DFT results

compound, space group, method, remark, elastic constant C11 [GPa], elastic constant C12 [GPa], elastic constant C13 [GPa], elastic constant C33 [GPa], elastic constant C44 [GPa], elastic constant C66 [GPa]
NaBH4, P42/nmc, HSE06, "in the model cell's axes, which needn't be the real crystal's", 39.0, 6.2, 12.6, 41.7, 9.5, 6.0
inverse spinel MgFe2O4, #74, rVV10, "in the model cell's axes, which needn't be the real crystal's", 242, 98.5, 102, 211, 85.8, 50.7
W5B21, #176, r2SCAN+D3, "in the model cell's axes, which needn't be the real crystal's", 653, 110, 150, 569, 278, 271
Re3B, Cmcm, r2SCAN+rVV10, from a calculation that gave no moduli, 632, 285, 283, 612, -17.2, 247